According to mBEEF, an oxygen-for-nitrogen substitution (O_{N}) (site 6 of 6) in scandium indium gallium nitride Sc2In3GaN6 in Cm, monoclinic (1/24 substitution) (remark: doubtful: it includes the strain energy of another functional's geometry) has a substitutional energy of -2.22 eV.